Simulation summary

Task: estimate the DFT (PBEsol) result for randomly placed La atoms on Al sites in Al2La (Fd-3m) (concentration 9% on the aluminum sublattice, 5.9 per 100 sites overall) (remark: from only two cells).
Answer: shortest La–La distance 2.88 Å, shortest La–Al distance 2.96 Å and shortest Al–Al distance 2.62 Å